DFT results

DFT (PBEsol) gives Br substituting for Te (next to 3 Bi) in a sheet of ScGeBiTe4 (1 in 16) (remark: doubtful: the moment doesn't fit the electron count, so bands are partly filled on this k-mesh) a net spin magnetisation per cell of 0.839 μ_B and a maximum atom-resolved spin moment of 0.078 μ_B.
r2SCAN meta-GGA gives HfFeGe(001) (I4/mmm) (film 19.7 angstroms in thickness) an average distance from each atom to its closest neighbor of 2.605 Å, a distance between the top and bottom atomic planes of the slab of 17.84 Å and a smallest interatomic separation of 2.547 Å.
DFT-LDA gives Cd_Ag in Zr2AgIn (P4/mmm) (on 1 of 8 sublattice sites) an average DOS within approximately ±0.4 eV of the Fermi level of 0.819 states/eV per atom.
r2SCAN meta-GGA predicts that H_i[0] in SrPtO3 (Cmcm) (30-atom simulation cell) has a maximum host-atom displacement of 0.240 Å.
r2SCAN meta-GGA gives Au3SnBiSb (Cmcm) a Bi–neighbour distance averaged over the 6 closest atoms of 2.907 Å.
r2SCAN meta-GGA predicts that Ag_Mg in magnesium germanium phosphide (I-42d) (x_Ag = 25%) has a lattice constant a of 5.794 Å, a lattice parameter c of 10.39 Å, a mean dopant-site bond length (CN = 4) of 2.494 Å and an atomic volume change ΔΩ/Ω0 of -1.131 %.
DFT (PBEsol) predicts that Ba_La[0] in BaLa2Se3 (P-3m1) (24-atom host supercell, chemical potentials taken from the elemental phases) has a defect formation energy of 0.21 eV.
PET-MAD-S 1.6 (machine-learned potential) gives Nb substituting for Si in B20 CoSi (P213) (1 in 16) an energy of substitution of 1.70 eV.